Simulation summary

At the HSE06 on r²SCAN geometries level, the growth-type intrinsic stacking fault (I1) on (0001) in CdSe (space group No. 186) (spacing between periodic images d = 53 Å) shows a calculated band gap narrowing of 0.006 eV, a valence band edge relative to the perfect crystal's of 0.001 eV, a conduction band edge relative to the perfect crystal's of -0.005 eV and a calculated band gap without the fault of 1.547 eV.
At the r²SCAN+rVV10 level, the reaction HfCl4 → HfCl3* + Cl* on bare Mo(110) surface (1.12 nm² supercell) (remark: an unconfirmed saddle) shows a Bader charge of the reacting Mo atom at the transition state of -0.01 e, a Bader charge of the reacting Hf atom at the transition state of 1.64 e and a Bader charge of the reacting Cl atom at the transition state of -0.68 e.
At the r²SCAN-D4/SMD//B3LYP-D4 level, the aqueous cleavage of the Si-O bond of Si(CH3)3-OSi(OH)3 (a cluster model of a silylated oxide or low-k film) by water (helped by NH3) (direct mechanism with no adduct intermediate, 3 additional explicit waters, etchant concentration 1 mol/L) (remark: this method missed its lab check) shows a Gibbs energy of the reactant complex relative to the separated reactants (25 °C) of 1.7 kJ/mol, a Gibbs energy of the transition state relative to the separated reactants (Si-O forms, Si-O breaks and H transfer, 25 °C) of 82.2 kJ/mol and a Gibbs energy of the product complex relative to the separated reactants (25 °C) of 11.8 kJ/mol.
According to PBE0-D3(BJ) on r²SCAN+rVV10 geometries, the reaction Si-O + H2 → Si-H + H-O of one molecule with one Si-O bond in BPSG oxide with atomic ratios B/Si = 3/14 and P/Si = 2/14 (simulation cell Si$_{28}$B$_6$P$_4$O$_{75}$) (single reaction site picked for a low TS: breaking bond 1.61 Å, first shell of attacked Si 4 O, first shell of leaving O 2 Si, angle at leaving atom 149°) (remark: barely checked against measurements; the glass is a bond-switching model; other bonds change too; probably about 0.2 eV too low, to judge by coupled cluster on molecules) has a transition-state energy (relative to the free gas and the empty glass) of 1.66 eV and an activation barrier (from the molecule's lowest state beside the bond) of 1.55 eV.
At the HSE06 on r²SCAN geometries level, an O atom (bonded to 4 In; 3.56 Å from the defect) at an O vacancy (charge +2; the missing O was bonded to 4 In; nearest metals In at 1.7 Å, In at 2.1 Å, In at 2.3 Å, In at 2.5 Å and Zn at 3.2 Å) in amorphous multicomponent oxide with In, Ga and Zn cations in a mole ratio of 5:1:6 (remark: such values missed their lab check; a learned potential made the glass; includes a lasting rearrangement of the glass) shows a quadrupole coupling C_Q of ¹⁷O of 3.64 MHz.
According to rev-vdW-DF2, H atom transfer from adsorbed CH$_2$NH$_2$ to the Si-terminated (112) surface of tetragonal WSi$_2$, leaving CH$_2$NH* (remark: this method missed its lab check) has an activation barrier from the adsorbed reactant of 1.03 eV.
According to DFT (r2SCAN), beryllium-doped wurtzite ZnO (25% of cation sites) ((0001)-oriented film at 0% biaxial strain, single Zn$_{36}$Be$_{12}$O$_{48}$ special quasirandom structure) (remark: not checked against measurements) has a static permittivity perpendicular to c (at fixed strain) of 8.67 and a static permittivity along c (at fixed strain) of 10.00.
According to r²SCAN+rVV10, the reaction O-H* + GaMe3 → O-GaMe2* + CH4 (first ligand exchange) on OH-covered wurtzite ZnO(0001) with 5.6 bridging OH groups per nm² (1.08 nm² surface cell) (remark: the polar slab has an unscreened field) has a Bader charge of the reacting H atom at the transition state of 0.39 e, a Bader charge of the reacting Ga atom at the transition state of 1.51 e and a Bader charge of the reacting C atom at the transition state of -0.40 e.
According to r²SCAN-D4/SMD//B3LYP-D4, the oxidation of the Ge–H bond in Ge(OH)$_3$-H by peracetic acid in aqueous solution (with 3 extra water molecules treated explicitly, 1 mol L⁻¹ etchant, oxidation via a multistep mechanism) (remark: this method missed its lab check; the change with temperature is unreliable; B3LYP-D4 and ωB97M-V disagree, so the saddle may be misplaced; ωB97M-V's barriers for Ge and SiGe are far above those from measured etch rates) has a log10 of the Eyring rate per bond in s⁻¹ (80 °C, 1 mol/L of etchant) of 0.2.
At the LAK + Boltzmann transport with a constant mean free path level, Al$_2$Si$_2$Sr$_3$ (space group No. 71) (r2SCAN-relaxed structure, a < b < c) (remark: the same calculation in r2SCAN missed its lab check; so anisotropic that a polycrystal's value can lie far from the mean; numerically unsure, as it hardly conducts in one direction) shows an apparent carrier density from the size of the mean Hall coefficient at 295 K of 6.05 ×10²² cm⁻³.
According to r²SCAN + T-matrix and Boltzmann transport, a vacant O lattice site in wurtzite BeO (defect charge q = 0, orientation-averaged) (remark: this method missed its lab check; a lower structure may have been missed; this charge state may not be the stable one) has a threshold defect concentration (lowering the lattice thermal conductivity at 300 K by 10%) of 1.6e+19 cm⁻³ and a threshold defect concentration (lowering the lattice thermal conductivity at 300 K by 50%) of 2.2e+20 cm⁻³.
At the HSEsol level, the Ga$_{\mathrm{Sn}}$-V$_{\mathrm{O}}$ associate in tetragonal rutile O$_2$Sn (lowest formation energy configuration for each q) (remark: its two charges lie on unlike sites or axes; not checked against measurements) shows a transition level above valence band (+2/+1) of 0.01 eV, a pressure coefficient of the transition level's height above the valence band (+2/+1) of -9 meV/GPa and a pressure coefficient of the transition level's depth below the conduction band (+2/+1) of 63 meV/GPa.
At the r²SCAN+rVV10 level, a surface Si atom (bonded to 3 Si and Ge, and to Al of the adsorbate; 1.8 Å below the adsorbate-free surface's top heavy atom) beside reacted AlMe3 (split into C2H6Al (on Ge and Si) and CH3 (on Si)) on bare Si0.5Ge0.5(100), with buckled dimers (p(2×2)) (coverage 0.82 per nm²) (remark: one random arrangement of the alloy; other products may be lower) shows a shortest bond length Si-Si of 2.35 Å, a longest bond length Si-Si of 2.42 Å, a bond length Si-Ge of 2.57 Å and a bond length Si-Al (to the adsorbate) of 2.55 Å.
According to ωB97M-V//ωB97X-D3(BJ), the gas-phase dissociative ionization e⁻ + SiH2(nBu) → SiH2 + nBu⁺ (rearranged) + 2 e⁻ (remark: not checked against measurements) has a thermochemical threshold energy at 0 K of 9.45 eV.
At the r²SCAN+rVV10 level, an MFM capacitor at V = 0 (film: Pca21 Hf$_{0.5}$Zr$_{0.5}$O$_2$ (001), both electrodes: Mo (110)) (bcc molybdenum constrained to the film's in-plane cell, ordered alloy 8 cationic layers thick held at +1% biaxial strain, one domain, sharp interfaces, polarization defined against the cubic fluorite parent) (remark: not checked against measurements) shows an out-of-plane polarization in the film's middle as a share of the bulk's of 96 %.
At the PBEsol on HSE06 geometries level, the As$_{\mathrm{Si}}$-N$_{\mathrm{C}}$ associate in 4H-CSi (4H polytype, charge +1, spin 1/2, on the hexagonal site of C and the quasi-cubic site of Si, about Cs symmetry, nucleus: Si with 4 C at 1.86 to 1.89 Å, 3.02 Å from the atom with the most spin, mean of 2 alike) (remark: the isotropic part lacks core polarization) shows an isotropic ²⁹Si hyperfine coupling a of -29.8 MHz and an axial ²⁹Si hyperfine coupling b (A∥ = a + 2b) of -1.84 MHz.